Calculations on fcc Rh Σ9 (114)[1-10] symmetrical tilt grain boundary with F impurity (solute on the Rh site 0.7 Å away from the interface plane, boundary area of 1.23 nm² per solute atom) with r²SCAN (remark: this method missed its lab check) yield an E_seg vs. substitutional solute in bulk Rh (E_seg < 0: segregation favored) of -0.87 eV.